crystal	system	functional	remark	result
Si0.5Ge0.5(100)-(2×1) with its dimer atoms each bearing one Cl	etch step (*GeCl)(*Si)2SiCl + Cl(g) → (*Si)2SiCl2 + *GeCl• (Cl• breaking the Si-Ge dimer bond, from the Si side), before the step the site Si has bonds of 2.05 (to Cl), 2.35 and 2.36 (to Si) and 2.47 Å (to Ge), 1.22 nm² slab cell	r2SCAN+rVV10	not checked against measurements; one random arrangement of the alloy; without the halogen atom's spin-orbit coupling	reactant adsorption energy before reaction (negative means binding) -0.25 eV; E(product) − E(separated reactants) -1.92 eV
F-terminated m-ZrO2(-111) (18.0 F nm⁻²)	ligand transfer F* + SOCl2 → Cl* + SOFCl, which hands Cl to a top Zr atom (originally bonded to 5 F and 3 O), A = 1.33 nm² per surface cell	r2SCAN+rVV10	not checked against measurements; the starting site has a lower form; the surface is metastable, as it has a lower form	reactant adsorption energy before reaction (negative means binding) -0.71 eV
a-SiO2 surface, F surface density 4.1 nm⁻²	etch step (*O)SiF3 + H(g) → *OH + SiF3(g) (H• breaking the last Si-O back bond, from the O side; once the site has reacted with 2 HF), bonded neighbors of one Si in the initial state: F (1.56 Å), F (1.57 Å), F (1.57 Å), O (1.60 Å), lateral cell area 1.45 nm²	ωB97M-V//r2SCAN+rVV10	not checked against measurements; one patch of a glass that a learned potential made; one site of one small amorphous model; the surface is metastable, as it has a lower form	reactant adsorption energy before reaction (negative means binding) 0.02 eV; ΔE_rxn (separated reactants → separated products) 1.10 eV
otherwise chlorine-terminated Ge(001) 2x1 surface	reaction H2O(g) → OH* + H* (dissociative adsorption) at the two atoms of one dimer (bare Ge and bare Ge), lateral cell area of 2.56 nm²	r2SCAN+rVV10	not checked against measurements	reactant adsorption energy (negative if bound) -1.17 eV; energy of the product relative to the separated reactants -1.43 eV
otherwise bare GaAs(110)	reaction AsH2C(CH3)3(g) + Cl* → AsHC(CH3)3* + HCl(g) (exchange with a surface group; the molecule's H atom bonds to the surface group's Cl atom, and the rest of the molecule stays on the surface) at a surface Ga atom, with an H-terminated As neighbour, 1.35 nm² supercell	rev-vdW-DF2//r2SCAN+rVV10	not checked against measurements	reactant adsorption energy (negative if bound) -0.87 eV; ΔE_rxn from the separated reactants to the separated products 0.72 eV
bare monoclinic HfO2(001)	etch step CF3I(g) → CF3 (on 1 O) + I (on 2 Hf), with the surface's O-Hf and Hf-O formed, and O-Hf and Hf-O parted (CF3I breaking its C-I bond), 1.06 nm² cell	HSE06-D3(BJ)//r2SCAN+rVV10	not checked against measurements; the surface is metastable, as it has a lower form	reactant adsorption energy before reaction (negative means binding) -0.80 eV; E(product) − E(separated reactants) -3.37 eV
clean rutile SnO2(110) surface	ligand transfer O* + COCl2 → O-COCl* + Cl*, which hands Cl to a top Sn atom (originally bonded to 5 O), A = 1.29 nm² per surface cell	RPBE//r2SCAN+rVV10	not checked against measurements; sensitive to the slab's thickness	reactant adsorption energy before reaction (negative means binding) 0.22 eV; E(product) − E(separated reactants) -1.40 eV; energy of reaction at the most stable site found, referenced to the separated reactants -1.52 eV
β-Si3N4(0001) terminated with 6.0 NH2 and 6.0 NH groups per nm²	reaction N-Zr(NMe2)3* + N2H4 → N-Zr(NMe2)2(NHNH2)* + HNMe2 (co-reactant's ligand exchange; following N-H* + Zr(NMe2)4 → N-Zr(NMe2)3* + HNMe2; the grafted Zr is bonded to one NH and one NH2 of the surface), lateral cell size 1.50 nm²	rev-vdW-DF2//r2SCAN+rVV10	not checked against measurements; includes a rearrangement of the surface	E_ads before reaction (negative = bound) -0.82 eV
amorphous AlF3	ligand transfer F* + B(CH3)3 → CH3* + BF(CH3)2, which hands CH3 to a top Al atom (originally bonded to 5 F), 1.39 nm² cell	HSE06-D3(BJ)//r2SCAN+rVV10	not checked against measurements; one site of one small amorphous model	reactant adsorption energy before reaction (negative means binding) -0.58 eV; ΔE_rxn (separated reactants → separated products) 0.25 eV; E(adsorbed products) − E(separated reactants) -0.13 eV; reaction energy of the product desorption step 0.38 eV
LaF3(0001)	ligand transfer F* + SiCl3(CH3) → Cl* + SiFCl2(CH3), which hands Cl to a top La atom (originally bonded to 9 F), A = 1.33 nm² per surface cell	ωB97M-V//r2SCAN+rVV10	not checked against measurements; other bonds change too	reactant adsorption energy before reaction (negative means binding) -0.67 eV; ΔE_rxn (separated reactants → separated products) -0.66 eV; E(adsorbed products) − E(separated reactants) -1.40 eV; reaction energy of the product desorption step 0.74 eV
YF3(010)	ligand transfer F* + Sn(acac)2 → acac* + SnF(acac), which hands acac to a top Y atom (originally bonded to 8 F), A = 1.66 nm² per surface cell	RPBE//r2SCAN+rVV10	not checked against measurements	reactant adsorption energy before reaction (negative means binding) 0.81 eV; ΔE_rxn (separated reactants → separated products) 0.38 eV; E(adsorbed products) − E(separated reactants) 0.64 eV; reaction energy of the product desorption step -0.26 eV; reaction energy from the separated reactants to the separated products, in the surface's lowest form found 0.18 eV
hydroxylated α-Al2O3(0001) with 15.3 bridging OH per nm²	reaction O-H* + B(OEt)3 → O-B(OEt)2* + EtOH (first ligand exchange), lateral cell size 1.37 nm²	r2SCAN+rVV10	not checked against measurements	E_ads before reaction (negative = bound) -1.04 eV; ΔE_rxn (separated reactants → separated products) -0.23 eV; energy change on going from infinitely separated reactants to surface-bound products, before any desorb -1.07 eV; energy cost of releasing the product molecule from the surface into the gas phase 0.85 eV